Crystal  Symmetry  System  Method  Remark  Result  experiment
Zr₃Te₂S  No. 155  (0001) plane strained biaxially by -0.8%  DFT (PBE)  -  out-of-plane strain normal to (0001) 0.648 %  -
Mg₂CdCo₃O₆  No. 156  -  DFT (PBE)  -  a 3.042 Å; cell length c 15.26 Å; D_calc 5.890 g/cm3; mean nearest-neighbor separation 2.142 Å  -
indium gallium zinc oxide  No. 160  (0001)-plane biaxial strain: +2.4%, cell clamped out of plane  DFT (PBEsol)  -  calculated direct gap Eg,dir 1.009 eV  unstrained InGaZnO4 (R-3m): band gap = 3.5 eV (single crystal)
BiNbBr₈  No. 12  -  DFT-LDA  doubtful: it includes the strain energy of another functional's geometry  formation energy per atom -1.04 eV/atom  -
TiMn₂  No. 194  -  DFT (r2SCAN)  -  density of electronic states g(E) within roughly 0.4 eV on either side of the Fermi level 1.232 states/eV per atom  -
NaBaZrNbO6  F-43m  -  DFT-LDA  doubtful  hole effective mass (harmonic mean over directions) 1.403 m_e  -
V3PdCu3Mg  P4mm  +2.4% biaxial strain in the (001) plane  DFT (PBEsol)  -  cell volume per atom 13.4 Å^3/atom  -
vacancy-ordered layered perovskite caesium bismuth bromide  -  -  DFT (r2SCAN)  -  ⟨ε∞⟩ 3.698; directionally averaged long-wavelength refractive index 1.923; ne − no -0.003  -
PbCdSTe  No. 123  pressure: 0.5 GPa  DFT (PBE)  -  a 4.399 Å; cell length c 5.857 Å; D_calc 7.022 g/cm3; mean nearest-neighbor separation 2.929 Å; minimum distance from Cd to its nearest neighbors 2.929 Å; longest Cd–neighbour distance in the first coordination sphere 3.110 Å  -
alpha-cesium tin triiodide  -  -  PBE+D3  -  formation energy per atom -1.25 eV/atom  -
matlockite (PbFCl)  No. 129  (001) plane strained biaxially by -0.75%  DFT-LDA  -  strain energy per atom 0.576 meV per atom; avg. in-plane stress (+ = tension) -0.650 GPa  -
Y₂GaAlO₆  No. 187  lattice parameters set to Sc₂GaAlO₆ values  mBJ  -  hole effective mass (harmonic mean over directions) 1.512 m_e  -
TiGe₂N₄  No. 160  -  PET-MAD-S 1.6 (machine-learned potential)  -  cell volume per atom 10.3 Å^3/atom  -
Nb₆PbGe  No. 187  -  DFT-LDA  -  density of electronic states g(E) within roughly 0.2 eV on either side of the Fermi level 1.099 states/eV per atom  -
PbBrI  P3m1  +1.6% biaxial strain in the (0001) plane  r2SCANh  -  calculated bandgap 3.23 eV  -
In₃Li₅O₄  No. 12  -  DFT (PBEsol)  -  cell volume per atom 13.3 Å^3/atom  -